DFT (r2SCAN) run on IrAl (CsCl prototype), Σ5 (310)[001] symmetric tilt GB, Al on Ir site, interface area per antisite atom A = 0.85 nm² (remark: not checked against measurements) finished: segregation energy from a substitutional site in bulk IrAl (negative if bound) (most stable site) = -1.67 eV